DFT results

compound  case  functional  remark  result
polar orthorhombic (Pca21) HfO2 with Se on 3.12% of the anion sites  stress-free, Hf32O62Se2 cell  r²SCAN+rVV10  -  CN_eff(Hf) 6.6; average bond length of Hf 2.139 Å; CN_eff(O) 3.4; average bond length of O 2.136 Å; CN_eff(Se) 3.8; average bond length of Se 2.577 Å
antipolar orthorhombic (Pbca) Hf0.5Zr0.5O2 with N on 1.56% of the anion sites and F on 1.56% of the anion sites  relaxed lattice parameters and positions (zero stress), one Hf₁₆Zr₁₆O₆₂NF SQS, no configurational averaging  r²SCAN+rVV10  -  CN_eff(Hf) 6.9; average bond length of Hf 2.137 Å; CN_eff(Zr) 6.8; average bond length of Zr 2.149 Å; CN_eff(O) 3.4; average bond length of O 2.140 Å
antipolar o-Hf₀.₅Zr₀.₅O₂ (Pbca) with uncompensated V_O on 1.56% of O sites  Hf₁₆Zr₁₆O₆₃ SQS supercell, one configuration, matched to the polar phase's (111) plane at 0% biaxial strain, own lowest-energy orientation  r²SCAN+rVV10  -  CN_eff(Hf) 6.9; average bond length of Hf 2.137 Å; CN_eff(Zr) 6.6; average bond length of Zr 2.147 Å; CN_eff(O) 3.4; average bond length of O 2.140 Å
polar orthorhombic (Pca21) Hf0.5Zr0.5O2 with N on 3.12% of the anion sites and compensating vacancies on 1.56% of the O sites  (111) film at -2% biaxial strain, one quasi-random Hf16Zr16O61N2 cell  r²SCAN+rVV10  -  CN_eff(Hf) 6.7; average bond length of Hf 2.120 Å; CN_eff(Zr) 6.7; average bond length of Zr 2.131 Å; CN_eff(O) 3.4; average bond length of O 2.125 Å
a (001) superlattice of anatase TiO2 and HfO2  5 and 1 cation planes in turn, stress-free, space group C2  r²SCAN+rVV10  not checked against measurements  CN_eff(Hf) 5.7; largest hafnium shift from the ideal position 0.00 Å; largest oxygen shift from the ideal position 0.23 Å